DFT results

Formula & Symmetry & System & Theory & Remark & Result \\
\hline
Ta2N & P-31m & -1.5% biaxial strain in the (0001) plane & LDA & doubtful & strain-induced change in total energy 8.894 meV/atom \\
VCuIn2 & P4/mmm & - & PET-OMat-S (machine-learned potential) & without LO-TO splitting & maximum zone-center phonon frequency (no LO-TO splitting) 236 cm-1 \\